{"compound": "AgRhW₂", "space_group": "Pmm2", "system": "cell parameters taken from W₂IrRh", "method": "r2SCAN+SOC", "calculated bandgap [eV]": 0.0}
{"compound": "Br₄Cl₂Rb₂Ti", "space_group": "C2/m", "method": "HISS", "calculated bandgap [eV]": 3.3}